Calculated properties

- CdO₂Zn (Pna2₁), (0 1 0) surface, 10.3 Å film: HSE surface energy γ 0.90 J m⁻²
- GdLiO₂ (Pnma), (1 0 0) surface, 11.3 Å film: HSEsol largest local magnetic moment (spin contribution) 6.850 Bohr magnetons
- Pd₂Sc₃Zn (P4/mmm), (1 1 0) surface, 7.0 Å film: HSE theoretical band-gap energy 0.00 eV
- Y2Au3Ga4Al (C222), Hf substituting for Y, 1 in 6: r2SCAN+SOC electronic DOS in a window of about ±0.4 eV centered on the Fermi energy 0.321 states/eV per atom
- BaO₂Zn (Pna2₁): LDA (remark: doubtful: it includes the strain energy of another functional's geometry) E_f -2.29 eV per atom
- Cs₄S₃Se₂Te (P1): HSE average volume per atom 39.5 Å3/atom
- AgAuPtZn (P4mm): r2SCAN+rVV10 electronic DOS in a window of about ±0.4 eV centered on the Fermi energy 0.267 states/eV per atom
- AsSSi, neutral As on the S site in a sheet, 36-atom cell: HSE12s theoretical largest Eg near the Fermi energy 1.383 eV, theoretical occupied-unoccupied gap 1.383 eV, total magnetic moment per cell 1 Bohr magnetons, largest local magnetic moment (spin contribution) 0.381 Bohr magnetons
- Ba₅O₁₄V₅ (P3̄m1): HSE (remark: doubtful) largest local magnetic moment (spin contribution) 2.242 Bohr magnetons
- SrIrZnO5 (C2/c), Ga substituting for Zn, 1 in 4: HSE (remark: doubtful: the cell isn't fully relaxed) electronic DOS in a window of about ±0.4 eV centered on the Fermi energy 0.026 states/eV per atom, spin polarisation near the Fermi level 2.35 %, total magnetic moment per cell 9 Bohr magnetons, largest local magnetic moment (spin contribution) 1.334 Bohr magnetons
- AgHfZn (I4mm): HSE03 electronic DOS in a window of about ±0.2 eV centered on the Fermi energy 0.623 states/eV per atom, average Fermi velocity 5.515 10⁵ m/s
- BiCa₂Pd₃ (R3̄m), neutral Pd on the Bi site, 24-atom cell, from the pure elements: r2SCAN+rVV10 (remark: doubtful) formation energy -0.30 eV